When [In(C$_2$H$_8$N$_2$)(H$_2$O)$_4$]3+ (solvent: water) (octahedral, singlet, ligand bound by 2 amine N; ligand, in any protonation state: ethylenediamine) is calculated with ωB97M-V/SMD//B3LYP-D4 with no outer waters, the lowest Wiberg bond order from In to the ligand's amine N is 0.39, the highest Wiberg bond order from In to the ligand's amine N is 0.40, the lowest Wiberg bond order from In to water is 0.30 and the highest Wiberg bond order from In to water is 0.32.